We ran PBEsol ΔSCF on r2SCAN+rVV10 geometries on a Sn atom (in ClSn; bonded to Cl, and to Ta of the surface) of reacted SnCl4 (split into Cl2Sn (on Ta) and 2 × Cl (on Ta)) on clean cubic TaN(100) in a distorted geometry (coverage = 0.65/nm2) (remark: its lab check passed, but had no case like this; the thin slab distorts; the surface is metastable, as it has a lower form; the slab is probably too thin, so it may be 0.4 eV off; its calibration, in a metal, may not carry over; other products may be lower) and found that its Sn 3d5/2 BE (vs. EF, one-point calibration to experiment) is 485.50 eV.

When a Sn atom (bonded to 4 N, and to O of the surface) of intact adsorbed Sn(NMe2)4 on dehydrated a-SiO2 (strained, exposed Si sites, 1.4 free OH nm⁻²) (coverage = 0.69/nm2) is calculated with PBEsol ΔSCF on r2SCAN+rVV10 geometries (remark: its lab check passed, but had no case like this; one small patch, and a learned potential made the glass; the surface is metastable, as it has a lower form; its calibration, in a metal, may not carry over), the Sn 3d5/2 core-level binding energy (CLBE, from the surface's pre-adsorption vacuum level, aligned to one measured peak) is 492.60 eV.